Relaxed structures from a DFT study of the reaction O-H* + GaI3 → O-GaI2* + HI (first ligand exchange) on hydroxylated β-Ga2O3(010), with 5.8 terminal OH and 5.8 bridging OH per nm²

They can include metastable forms and reference structures, such as a clean host or a free molecule. Learned potentials proposed many of the starting structures, and made any amorphous part.

A slab (Ga49H32I3O88), relaxed in r2SCAN+rVV10 with the first 64 atoms held:
172
Lattice="11.595 0 0 -2.9132 11.8541 0 0 0 27.5" pbc="T T F"
H 0.086 2.013 6
H 5.876 2.017 6.003
H 3.481 5.823 6.08
H 9.279 5.826 6.08
H 0.776 6.104 6.14
H 6.575 6.106 6.142
H 3.143 9.469 6.338
H 8.938 9.467 6.337
O 2.661 6.245 6.365
O 8.458 6.245 6.366
O -0.102 5.953 6.536
O 5.697 5.956 6.537
O 2.764 10.25 6.752
O 8.56 10.249 6.751
O -0.211 1.915 6.909
O 5.583 1.913 6.912
H -0.789 7.461 7.334
H 5.008 7.463 7.335
H 4.661 0.448 7.402
H 10.461 0.448 7.402
H -1.98 11.414 7.382
H 3.818 11.414 7.382
H 4.384 3.201 7.571
H 10.173 3.206 7.567
Ga 0.117 4.928 8.009
Ga 5.914 4.929 8.009
Ga 2.827 6.977 7.999
Ga 8.624 6.977 8
O 1.466 0.061 8.066
O 7.263 0.061 8.067
O -1.32 7.886 8.054
O 4.477 7.888 8.054
O 1.3 11.826 8.139
O 7.098 11.827 8.137
O 1.547 3.789 8.156
O 7.344 3.789 8.156
O 4.306 3.982 8.152
O 10.102 3.982 8.155
O 1.374 8.075 8.207
O 7.172 8.075 8.207
Ga 1.709 9.922 8.244
Ga 7.506 9.922 8.243
Ga 1.116 1.959 8.26
Ga 6.912 1.959 8.261
Ga 2.921 4.041 9.534
Ga 8.717 4.042 9.535
Ga 4.236 1.048 9.645
Ga 10.034 1.049 9.644
O 2.686 2.036 9.598
O 8.483 2.036 9.598
O 0.06 5.902 9.586
O 5.857 5.903 9.587
O 2.857 5.961 9.554
O 8.654 5.961 9.555
Ga -0.029 7.827 9.558
Ga 5.768 7.827 9.558
O 0.17 9.835 9.603
O 5.967 9.835 9.604
Ga -1.381 10.825 9.586
Ga 4.416 10.825 9.586
O 2.834 9.941 9.747
O 8.632 9.941 9.747
O 0.026 1.931 9.768
O 5.823 1.93 9.769
O 4.152 3.978 11.043
O 9.946 3.984 11.049
O -1.292 7.879 11.04
O 4.504 7.886 11.045
O 1.541 3.845 11.13
O 7.337 3.854 11.134
Ga -0.035 4.839 11.07
Ga 5.76 4.843 11.074
Ga 2.899 7.006 11.066
Ga 8.693 7.006 11.072
O 1.331 8.013 11.141
O 7.126 8.017 11.14
O 4.28 0.044 11.188
O 10.068 0.051 11.191
Ga 1.329 1.864 11.218
Ga 7.126 1.872 11.221
Ga 1.551 9.99 11.216
Ga 7.347 9.995 11.211
O -1.399 11.81 11.157
O 4.394 11.815 11.156
Ga 2.983 4.032 12.554
Ga 8.777 4.052 12.563
O 0.061 5.902 12.572
O 5.843 5.913 12.574
O 2.824 5.956 12.579
O 8.611 5.97 12.594
Ga -0.126 7.816 12.565
Ga 5.669 7.827 12.572
O 0.096 9.793 12.649
Ga 4.358 1.058 12.734
Ga 10.142 1.069 12.737
O 0.169 1.916 12.737
O 5.967 1.929 12.739
O 2.779 2.049 12.653
O 8.568 2.072 12.658
O 5.889 9.801 12.651
O 8.505 9.941 12.742
Ga -1.473 10.808 12.712
Ga 4.32 10.814 12.71
O 2.712 9.929 12.755
O 4.295 4.009 13.986
O 10.08 4.021 13.999
O -1.402 7.846 14.022
O 1.637 3.89 14.149
Ga 0.086 4.882 14.087
Ga 5.869 4.918 14.103
Ga 2.812 6.945 14.116
Ga 8.607 6.965 14.14
O 4.394 7.841 14.055
O 7.42 3.931 14.183
O 1.269 7.945 14.181
O 7.046 7.946 14.168
Ga 1.448 9.95 14.24
Ga 7.249 9.974 14.23
O 4.354 11.84 14.246
O 4.279 0.019 14.253
O 10.056 0.042 14.261
Ga 1.403 1.885 14.251
Ga 7.202 1.911 14.259
O -1.43 11.82 14.261
Ga 3.22 3.951 15.501
Ga 9.008 4.002 15.523
Ga -0.293 7.844 15.54
O 0.015 1.985 15.623
O 5.811 1.965 15.633
O 2.78 2.141 15.63
O 8.585 2.175 15.616
O 2.801 5.826 15.63
O 0.091 5.944 15.603
O 5.822 5.983 15.644
Ga 5.554 7.868 15.55
O 0.053 9.691 15.58
O 5.83 9.71 15.573
O 8.633 5.895 15.677
O 8.548 9.88 15.715
Ga 4.213 1.011 15.821
Ga 10.006 1.032 15.838
O 2.759 9.915 15.813
Ga -1.401 10.792 15.809
Ga 4.415 10.856 15.809
H -0.003 2.737 16.24
H 5.752 2.741 16.223
H 5.388 5.412 16.34
H -0.369 5.457 16.33
H 3.217 6.311 16.369
H 9.139 6.398 16.376
H 8.024 10.261 16.46
H 2.216 10.409 16.496
H 3.443 8.533 16.672
O 4.576 4.04 16.813
O 10.32 4.055 16.876
O 4.083 7.82 16.92
O -1.332 7.522 17.033
O 1.543 11.802 17.258
O 7.397 11.849 17.281
O -1.218 11.523 17.435
O 4.67 11.717 17.355
H -1.62 8.298 17.523
H 0.862 0.045 17.748
H 4.297 4.155 17.735
H 0.681 11.635 17.68
H 6.546 11.688 17.723
H 6.755 0.148 17.759
H 10.02 4.098 17.788
I 7.001 7.79 18.485
Ga 4.468 7.787 18.815
I 3.562 5.595 19.737
I 3.308 9.698 19.916

A slab (Ga49H32I3O88), relaxed in r2SCAN+rVV10 with the first 64 atoms held:
172
Lattice="11.595 0 0 -2.9132 11.8541 0 0 0 27.5" pbc="T T F"
H 0.086 2.013 6
H 5.876 2.017 6.003
H 3.481 5.823 6.08
H 9.279 5.826 6.08
H 0.776 6.104 6.14
H 6.575 6.106 6.142
H 3.143 9.469 6.338
H 8.938 9.467 6.337
O 2.661 6.245 6.365
O 8.458 6.245 6.366
O -0.102 5.953 6.536
O 5.697 5.956 6.537
O 2.764 10.25 6.752
O 8.56 10.249 6.751
O -0.211 1.915 6.909
O 5.583 1.913 6.912
H -0.789 7.461 7.334
H 5.008 7.463 7.335
H 4.661 0.448 7.402
H 10.461 0.448 7.402
H -1.98 11.414 7.382
H 3.818 11.414 7.382
H 4.384 3.201 7.571
H 10.173 3.206 7.567
Ga 0.117 4.928 8.009
Ga 5.914 4.929 8.009
Ga 2.827 6.977 7.999
Ga 8.624 6.977 8
O 1.466 0.061 8.066
O 7.263 0.061 8.067
O -1.32 7.886 8.054
O 4.477 7.888 8.054
O 1.3 11.826 8.139
O 7.098 11.827 8.137
O 1.547 3.789 8.156
O 7.344 3.789 8.156
O 4.306 3.982 8.152
O 10.102 3.982 8.155
O 1.374 8.075 8.207
O 7.172 8.075 8.207
Ga 1.709 9.922 8.244
Ga 7.506 9.922 8.243
Ga 1.116 1.959 8.26
Ga 6.912 1.959 8.261
Ga 2.921 4.041 9.534
Ga 8.717 4.042 9.535
Ga 4.236 1.048 9.645
Ga 10.034 1.049 9.644
O 2.686 2.036 9.598
O 8.483 2.036 9.598
O 0.06 5.902 9.586
O 5.857 5.903 9.587
O 2.857 5.961 9.554
O 8.654 5.961 9.555
Ga -0.029 7.827 9.558
Ga 5.768 7.827 9.558
O 0.17 9.835 9.603
O 5.967 9.835 9.604
Ga -1.381 10.825 9.586
Ga 4.416 10.825 9.586
O 2.834 9.941 9.747
O 8.632 9.941 9.747
O 0.026 1.931 9.768
O 5.823 1.93 9.769
O 4.512 7.883 11.042
O 1.536 3.852 11.132
O 7.338 3.851 11.133
O 4.145 3.975 11.055
O 9.944 3.986 11.051
Ga -0.039 4.849 11.082
Ga 5.756 4.834 11.067
Ga 2.902 7.012 11.062
Ga 8.697 7.002 11.069
O -1.29 7.88 11.052
O 1.33 8.012 11.141
O 7.13 8.012 11.135
O 4.27 0.047 11.188
O 10.078 0.047 11.187
Ga 1.323 1.876 11.219
Ga 7.127 1.868 11.222
Ga 1.55 9.991 11.212
Ga 7.349 9.992 11.211
O -1.405 11.819 11.153
O 4.395 11.811 11.157
O 8.566 2.054 12.648
Ga 2.971 4.05 12.575
Ga 8.769 4.046 12.566
O 0.043 5.898 12.599
O 5.851 5.892 12.572
O 2.817 5.965 12.571
O 8.632 5.975 12.592
Ga -0.125 7.814 12.576
Ga 5.693 7.812 12.562
O 0.096 9.792 12.646
O 5.896 9.802 12.644
Ga 4.349 1.076 12.724
Ga 10.143 1.067 12.729
O 0.159 1.939 12.746
O 5.964 1.927 12.741
O 2.767 2.065 12.656
O 2.709 9.941 12.746
O 8.517 9.918 12.74
Ga -1.474 10.807 12.7
Ga 4.324 10.81 12.713
O 4.246 4.037 14.036
O 10.053 3.989 14.006
O 4.406 7.843 14.01
Ga 0.047 4.864 14.12
Ga 5.855 4.867 14.082
Ga 2.834 6.946 14.113
Ga 8.636 6.998 14.124
O -1.358 7.846 14.107
O 10.083 0.028 14.248
O 4.265 0.053 14.247
Ga 1.415 1.905 14.236
O 1.621 3.919 14.166
O 7.403 3.875 14.172
O 1.285 7.942 14.16
O 7.051 7.951 14.156
Ga 1.448 9.995 14.227
Ga 7.24 9.956 14.222
O -1.431 11.83 14.235
Ga 7.208 1.881 14.263
O 4.365 11.819 14.264
Ga 8.978 3.983 15.533
Ga -0.09 7.804 15.527
Ga 5.485 7.875 15.536
O 8.617 2.138 15.612
O 2.775 2.171 15.634
Ga 3.154 4.022 15.584
O -0.091 5.899 15.642
O 5.95 5.948 15.624
O 8.541 5.91 15.629
O 0.026 9.711 15.55
O 5.84 9.706 15.584
O 0.072 1.986 15.71
O 5.829 1.955 15.658
O 2.819 5.924 15.662
O 8.546 9.84 15.725
O 2.733 9.912 15.736
Ga 4.207 1.038 15.82
Ga 10.045 1.014 15.821
Ga -1.427 10.791 15.774
Ga 4.389 10.809 15.826
H 7.607 5.972 15.931
H 5.752 2.753 16.22
H -0.626 5.39 16.343
H 5.433 5.434 16.315
H 3.344 6.433 16.359
H 0.631 1.756 16.475
H 8.009 10.215 16.459
H 2.206 10.309 16.471
O 4.608 4.081 16.81
O 9.998 4.342 17.02
O 4.433 7.469 16.992
O -1.361 11.745 17.308
O 1.473 11.828 17.267
O 7.352 11.839 17.288
H 10.461 3.61 17.438
O 0.213 7.828 17.407
O 4.596 11.556 17.441
H 4.096 8.164 17.57
H 0.379 8.752 17.646
H 4.328 4.185 17.727
H 0.613 11.742 17.71
H 6.479 11.703 17.7
H 6.703 0.118 17.767
H -2.215 11.716 17.765
I 1.558 4.418 18.504
Ga 0.635 6.789 18.987
I 2.424 8.342 19.897
I -1.511 6.638 20.253

A slab (Ga49H32I3O88), relaxed in r2SCAN+rVV10 with the first 64 atoms held:
172
Lattice="11.595 0 0 -2.9132 11.8541 0 0 0 27.5" pbc="T T F"
H 0.086 2.013 6
H 5.876 2.017 6.003
H 3.481 5.823 6.08
H 9.279 5.826 6.08
H 0.776 6.104 6.14
H 6.575 6.106 6.142
H 3.143 9.469 6.338
H 8.938 9.467 6.337
O 2.661 6.245 6.365
O 8.458 6.245 6.366
O -0.102 5.953 6.536
O 5.697 5.956 6.537
O 2.764 10.25 6.752
O 8.56 10.249 6.751
O -0.211 1.915 6.909
O 5.583 1.913 6.912
H -0.789 7.461 7.334
H 5.008 7.463 7.335
H 4.661 0.448 7.402
H 10.461 0.448 7.402
H -1.98 11.414 7.382
H 3.818 11.414 7.382
H 4.384 3.201 7.571
H 10.173 3.206 7.567
Ga 0.117 4.928 8.009
Ga 5.914 4.929 8.009
Ga 2.827 6.977 7.999
Ga 8.624 6.977 8
O 1.466 0.061 8.066
O 7.263 0.061 8.067
O -1.32 7.886 8.054
O 4.477 7.888 8.054
O 1.3 11.826 8.139
O 7.098 11.827 8.137
O 1.547 3.789 8.156
O 7.344 3.789 8.156
O 4.306 3.982 8.152
O 10.102 3.982 8.155
O 1.374 8.075 8.207
O 7.172 8.075 8.207
Ga 1.709 9.922 8.244
Ga 7.506 9.922 8.243
Ga 1.116 1.959 8.26
Ga 6.912 1.959 8.261
Ga 2.921 4.041 9.534
Ga 8.717 4.042 9.535
Ga 4.236 1.048 9.645
Ga 10.034 1.049 9.644
O 2.686 2.036 9.598
O 8.483 2.036 9.598
O 0.06 5.902 9.586
O 5.857 5.903 9.587
O 2.857 5.961 9.554
O 8.654 5.961 9.555
Ga -0.029 7.827 9.558
Ga 5.768 7.827 9.558
O 0.17 9.835 9.603
O 5.967 9.835 9.604
Ga -1.381 10.825 9.586
Ga 4.416 10.825 9.586
O 2.834 9.941 9.747
O 8.632 9.941 9.747
O 0.026 1.931 9.768
O 5.823 1.93 9.769
O 4.149 3.976 11.047
O 9.947 3.981 11.049
O -1.292 7.883 11.043
O 4.507 7.88 11.041
O 1.541 3.848 11.132
O 7.34 3.846 11.136
Ga -0.035 4.839 11.069
Ga 5.761 4.834 11.066
Ga 2.899 7.003 11.074
Ga 8.697 7.001 11.077
O 1.332 8.017 11.142
O 7.129 8.011 11.135
O -1.398 11.817 11.15
O 4.277 0.049 11.195
O 10.071 0.047 11.188
Ga 1.33 1.871 11.216
Ga 7.126 1.87 11.222
Ga 1.549 9.992 11.214
Ga 7.344 9.99 11.208
O 4.394 11.816 11.152
Ga 2.984 4.044 12.563
Ga 8.784 4.046 12.566
O 0.047 5.908 12.567
O 5.852 5.893 12.567
O 2.818 5.963 12.593
O 8.619 5.963 12.6
Ga -0.125 7.823 12.571
Ga 5.68 7.808 12.566
O 5.889 9.796 12.642
Ga 4.354 1.061 12.742
Ga 10.15 1.057 12.738
O 0.171 1.918 12.736
O 2.777 2.054 12.656
O 8.575 2.058 12.658
O 0.093 9.805 12.657
O 8.506 9.938 12.736
Ga -1.481 10.813 12.697
Ga 4.321 10.805 12.698
O 5.968 1.924 12.751
O 2.7 9.951 12.753
O 4.295 4 14
O 10.087 4.009 14.002
O 4.394 7.839 14.015
O -1.402 7.853 14.036
O 1.639 3.92 14.149
Ga 0.08 4.892 14.082
Ga 5.882 4.888 14.09
Ga 2.808 6.959 14.14
Ga 8.607 6.962 14.148
O 7.047 7.939 14.146
Ga 1.406 1.903 14.247
O 7.436 3.899 14.181
O 1.255 7.949 14.172
Ga 7.239 9.944 14.22
Ga 1.448 9.964 14.245
O -1.431 11.823 14.25
O 4.357 11.829 14.235
O 4.271 0.043 14.292
O 10.061 0.021 14.258
Ga 7.227 1.894 14.25
Ga 3.207 4.013 15.518
Ga 9.019 3.988 15.529
Ga -0.276 7.84 15.545
Ga 5.496 7.846 15.537
O 0.02 1.982 15.618
O 2.769 2.185 15.612
O 8.599 2.153 15.633
O 0.115 5.941 15.606
O 5.919 5.956 15.6
O 0.074 9.696 15.607
O 5.854 9.683 15.589
O 5.866 1.93 15.705
O 2.862 5.895 15.681
O 8.667 5.887 15.682
O 8.542 9.845 15.71
O 2.805 9.896 15.699
Ga 10.026 1.007 15.835
Ga 4.219 1.087 15.81
Ga -1.421 10.749 15.754
Ga 4.437 10.827 15.787
H 5.769 2.746 16.244
H -0.033 2.75 16.216
H -0.333 5.459 16.342
H 5.482 5.469 16.34
H 3.389 6.4 16.374
H 9.182 6.387 16.378
H 8.031 10.273 16.441
H 2.37 9.839 16.568
O 4.568 4.026 16.82
O 10.341 4.036 16.873
O -1.319 7.511 17.034
O 4.441 7.494 17.013
H 7.288 0.759 17.331
O 4.741 11.72 17.304
O 7.473 11.834 17.278
O -1.282 11.482 17.398
O 4.01 0.303 17.458
H 2.995 0.085 17.55
H 4.149 8.229 17.565
H -1.578 8.267 17.566
H 0.828 0.064 17.719
H 6.615 11.652 17.701
H 4.369 3.874 17.75
H 10.049 4.003 17.789
Ga 4.711 0.269 19.235
I 6.369 2.196 19.445
I 2.604 9.704 19.395
I 2.724 0.711 20.714

A slab (Ga49H32I3O88), relaxed in r2SCAN+rVV10 with the first 64 atoms held:
172
Lattice="11.595 0 0 -2.9132 11.8541 0 0 0 27.5" pbc="T T F"
H 0.086 2.013 6
H 5.876 2.017 6.003
H 3.481 5.823 6.08
H 9.279 5.826 6.08
H 0.776 6.104 6.14
H 6.575 6.106 6.142
H 3.143 9.469 6.338
H 8.938 9.467 6.337
O 2.661 6.245 6.366
O 8.458 6.245 6.366
O -0.102 5.953 6.536
O 5.697 5.956 6.538
O 2.764 10.25 6.752
O 8.56 10.249 6.75
O -0.211 1.915 6.909
O 5.583 1.913 6.912
H -0.789 7.461 7.334
H 5.008 7.463 7.335
H 4.661 0.448 7.402
H 10.461 0.448 7.402
H -1.98 11.414 7.382
H 3.818 11.414 7.382
H 4.384 3.201 7.571
H 10.173 3.206 7.567
Ga 0.117 4.928 8.009
Ga 5.914 4.929 8.009
Ga 2.827 6.977 7.999
Ga 8.624 6.977 8
O 1.466 0.061 8.066
O 7.262 0.062 8.067
O -1.32 7.886 8.054
O 4.476 7.888 8.054
O 1.3 11.826 8.138
O 7.098 11.827 8.137
O 1.547 3.789 8.156
O 7.344 3.789 8.156
O 4.306 3.982 8.152
O 10.102 3.982 8.155
O 1.374 8.075 8.206
O 7.172 8.075 8.206
Ga 1.709 9.922 8.244
Ga 7.506 9.922 8.244
Ga 1.116 1.959 8.26
Ga 6.912 1.959 8.261
Ga 2.921 4.041 9.534
Ga 8.717 4.042 9.535
Ga 4.236 1.048 9.644
Ga 10.034 1.049 9.644
O 2.686 2.036 9.598
O 8.483 2.036 9.598
O 0.06 5.902 9.586
O 5.857 5.903 9.587
O 2.857 5.961 9.554
O 8.654 5.961 9.554
Ga -0.03 7.827 9.558
Ga 5.768 7.827 9.558
O 0.17 9.834 9.603
O 5.967 9.835 9.604
Ga -1.381 10.825 9.586
Ga 4.416 10.825 9.586
O 2.834 9.941 9.747
O 8.632 9.941 9.747
O 0.026 1.931 9.768
O 5.823 1.93 9.769
O 4.152 3.978 11.043
O 9.946 3.985 11.05
O -1.292 7.878 11.041
O 4.504 7.886 11.044
O 1.541 3.845 11.13
O 7.338 3.854 11.134
Ga -0.034 4.839 11.07
Ga 5.76 4.843 11.074
Ga 2.899 7.006 11.066
Ga 8.693 7.005 11.072
O 1.331 8.013 11.141
O 7.126 8.017 11.139
O 4.28 0.043 11.188
O 10.069 0.051 11.191
Ga 1.329 1.865 11.218
Ga 7.126 1.872 11.22
Ga 1.551 9.99 11.216
Ga 7.347 9.995 11.211
O -1.399 11.81 11.157
O 4.394 11.815 11.155
Ga 2.983 4.032 12.554
Ga 8.777 4.053 12.564
O 0.061 5.902 12.573
O 5.842 5.913 12.574
O 2.824 5.956 12.579
O 8.61 5.97 12.594
Ga -0.125 7.815 12.565
Ga 5.67 7.827 12.571
O 0.096 9.792 12.649
Ga 4.358 1.059 12.733
Ga 10.142 1.07 12.737
O 0.169 1.916 12.737
O 5.967 1.928 12.738
O 2.779 2.049 12.653
O 8.568 2.072 12.658
O 5.889 9.801 12.65
O 8.506 9.941 12.742
Ga -1.473 10.808 12.711
Ga 4.32 10.814 12.709
O 2.712 9.93 12.754
O 4.296 4.008 13.985
O 10.08 4.021 14
O -1.402 7.846 14.023
O 1.638 3.89 14.149
Ga 0.086 4.881 14.089
Ga 5.869 4.919 14.103
Ga 2.812 6.945 14.116
Ga 8.606 6.966 14.141
O 4.393 7.843 14.052
Ga 1.404 1.884 14.25
O 7.42 3.931 14.182
O 1.27 7.945 14.182
O 7.045 7.946 14.167
Ga 1.447 9.951 14.239
Ga 7.249 9.975 14.229
O 4.356 11.84 14.245
O 4.279 0.019 14.252
O 10.057 0.043 14.262
Ga 7.203 1.911 14.257
O -1.43 11.819 14.261
Ga 3.221 3.951 15.501
Ga 9.009 4.002 15.525
Ga -0.293 7.844 15.542
Ga 5.551 7.87 15.547
O 0.015 1.985 15.621
O 5.812 1.963 15.632
O 2.78 2.141 15.63
O 8.586 2.175 15.615
O 2.803 5.825 15.63
O 0.092 5.944 15.605
O 5.82 5.984 15.644
O 0.053 9.692 15.58
O 5.831 9.712 15.572
O 8.632 5.896 15.677
O 8.549 9.876 15.713
Ga 4.213 1.011 15.82
Ga 10.007 1.034 15.84
O 2.759 9.919 15.811
Ga -1.402 10.791 15.809
Ga 4.417 10.858 15.808
H 0.007 2.73 16.247
H 5.756 2.737 16.225
H 5.387 5.411 16.339
H -0.361 5.458 16.337
H 3.211 6.31 16.373
H 9.137 6.396 16.377
H 8.025 10.25 16.46
H 2.215 10.414 16.494
H 3.439 8.543 16.661
O 4.579 4.037 16.811
O 10.316 4.055 16.882
O 4.08 7.831 16.913
O -1.331 7.523 17.036
O 10.312 -0.001 17.284
O 1.542 11.8 17.257
O -1.222 11.52 17.437
O 4.67 11.717 17.356
H -1.613 8.298 17.53
H 0.856 0.039 17.749
H 4.299 4.16 17.731
H 0.68 11.633 17.68
H 6.548 11.692 17.726
H 6.754 0.144 17.76
H 10.009 4.104 17.792
I 6.988 7.773 18.498
Ga 4.452 7.79 18.809
I 3.478 5.606 19.684
I 3.318 9.706 19.928

A slab (Ga49H31I2O88), relaxed in r2SCAN+rVV10 with the first 64 atoms held:
170
Lattice="11.595 0 0 -2.9132 11.8541 0 0 0 27.5" pbc="T T F"
H 0.086 2.013 6
H 5.876 2.017 6.003
H 3.481 5.823 6.08
H 9.279 5.826 6.08
H 0.776 6.104 6.14
H 6.575 6.106 6.142
H 3.143 9.469 6.338
H 8.938 9.467 6.337
O 2.661 6.245 6.365
O 8.458 6.245 6.366
O -0.102 5.953 6.536
O 5.697 5.956 6.537
O 2.764 10.25 6.752
O 8.56 10.249 6.751
O -0.211 1.915 6.909
O 5.583 1.913 6.912
H -0.789 7.461 7.334
H 5.008 7.463 7.335
H 4.661 0.448 7.402
H 10.461 0.448 7.402
H -1.98 11.414 7.382
H 3.818 11.414 7.382
H 4.384 3.201 7.571
H 10.173 3.206 7.567
Ga 0.117 4.928 8.009
Ga 5.914 4.929 8.009
Ga 2.827 6.977 7.999
Ga 8.624 6.977 8
O 1.466 0.061 8.066
O 7.263 0.061 8.067
O -1.32 7.886 8.054
O 4.477 7.888 8.054
O 1.3 11.826 8.139
O 7.098 11.827 8.137
O 1.547 3.789 8.156
O 7.344 3.789 8.156
O 4.306 3.982 8.152
O 10.102 3.982 8.155
O 1.374 8.075 8.207
O 7.172 8.075 8.207
Ga 1.709 9.922 8.244
Ga 7.506 9.922 8.243
Ga 1.116 1.959 8.26
Ga 6.912 1.959 8.261
Ga 2.921 4.041 9.534
Ga 8.717 4.042 9.535
Ga 4.236 1.048 9.645
Ga 10.034 1.049 9.644
O 2.686 2.036 9.598
O 8.483 2.036 9.598
O 0.06 5.902 9.586
O 5.857 5.903 9.587
O 2.857 5.961 9.554
O 8.654 5.961 9.555
Ga -0.029 7.827 9.558
Ga 5.768 7.827 9.558
O 0.17 9.835 9.603
O 5.967 9.835 9.604
Ga -1.381 10.825 9.586
Ga 4.416 10.825 9.586
O 2.834 9.941 9.747
O 8.632 9.941 9.747
O 0.026 1.931 9.768
O 5.823 1.93 9.769
O -1.289 7.876 11.038
O 4.509 7.892 11.047
O 1.534 3.845 11.122
O 7.341 3.853 11.135
O 4.143 3.972 11.052
O 9.948 3.984 11.059
Ga -0.034 4.849 11.082
Ga 5.755 4.83 11.065
Ga 2.908 7.008 11.068
Ga 8.696 6.998 11.079
O 1.336 8.012 11.135
O 7.128 8.013 11.141
O 4.278 0.049 11.187
O 10.064 0.045 11.187
Ga 1.321 1.867 11.217
Ga 7.126 1.875 11.219
Ga 1.551 9.996 11.214
Ga 7.351 9.988 11.207
O -1.403 11.814 11.154
O 4.397 11.817 11.156
Ga -0.098 7.812 12.544
Ga 2.949 4.045 12.559
Ga 8.787 4.055 12.572
O 0.03 5.89 12.6
O 5.844 5.901 12.56
O 2.816 5.961 12.573
O 8.622 5.971 12.608
Ga 5.672 7.814 12.581
O 0.108 9.803 12.64
Ga 4.349 1.069 12.727
Ga 10.132 1.058 12.733
O 0.149 1.921 12.738
O 5.966 1.924 12.741
O 2.765 2.052 12.651
O 8.565 2.071 12.655
O 5.892 9.799 12.656
O 2.719 9.946 12.748
O 8.507 9.94 12.736
Ga -1.47 10.805 12.705
Ga 4.327 10.813 12.708
O 4.248 4.019 14.007
O -1.364 7.875 13.997
O 1.585 3.894 14.116
O 10.03 3.998 14.089
Ga 0.02 4.875 14.14
Ga 5.82 4.917 14.086
O 4.422 7.796 14.067
Ga 1.399 1.905 14.229
O 7.363 3.914 14.17
Ga 2.833 6.895 14.153
Ga 8.637 6.997 14.151
O 7.05 7.936 14.161
O 1.313 7.974 14.163
Ga 1.471 9.976 14.233
Ga 7.232 9.969 14.217
O 4.285 0.047 14.257
O 10.074 0.037 14.265
Ga 7.206 1.879 14.25
O -1.422 11.822 14.251
O 4.365 11.822 14.258
Ga 3.162 4.042 15.528
Ga 8.772 4.047 15.51
Ga -0.235 7.858 15.462
O 2.76 2.193 15.631
O 8.616 2.155 15.573
O 5.847 5.93 15.649
O 8.854 5.97 15.638
Ga 5.592 7.834 15.582
O 0.082 9.714 15.582
O 5.835 9.695 15.589
O 8.595 9.798 15.621
O 0.069 2.042 15.703
O 5.831 1.96 15.659
O 2.709 5.867 15.698
O 0.172 5.961 15.662
Ga 4.193 1.065 15.808
Ga 10.052 1.055 15.824
O 2.762 9.939 15.82
Ga -1.405 10.776 15.791
Ga 4.435 10.851 15.831
H 1.163 5.902 15.873
H 5.783 2.745 16.236
H 5.397 5.385 16.356
H 0.614 1.804 16.473
H 8.12 9.779 16.468
H 2.211 10.431 16.49
H 3.493 6.903 16.578
H 3.431 8.494 16.651
O 4.529 4.047 16.857
O 4.023 7.732 16.854
O -1.291 7.82 17.04
O -1.388 11.712 17.329
O 1.47 11.851 17.256
O 10.304 0.15 17.356
O 8.604 4.339 17.372
O 4.631 11.629 17.433
Ga 9.151 6.263 17.496
H 6.75 0.247 17.709
H -2.285 11.74 17.705
H 0.608 11.716 17.681
H 4.249 4.074 17.777
H -0.839 8.116 17.84
H 6.524 11.809 17.751
H 8.909 3.707 18.033
I 7.089 7.671 18.222
I -0.923 5.717 19.536
